tetragonal MnNiCoPd in #99 by r2SCAN -> total magnetic moment per atom 1.72 μB per atom
trigonal FeCo₂Ni in #156, in the unit cell of IrCo₂Ni by LDA -> total magnetic moment per atom 1.64 μB per atom